hydroxylated α-cristobalite SiO$_2$(101) (single silanols, 4.9 OH/nm²), Cl atom (in Cl2HHfO2; bonded to Hf; one of 2 alike) of the adsorbed product of the step O-HfCl3* + H2O2 → O-HfCl2(OOH)* + HCl (earlier: HfCl4 binds at O-H and loses Cl as HCl), areal coverage of 0.61 per square nanometer by r2SCAN+rVV10 (remark: the product may have lower forms) -> chlorine–hafnium bond length 2.35 Å, z − z(top heavy atom of the adsorbate-free surface) 3.0 Å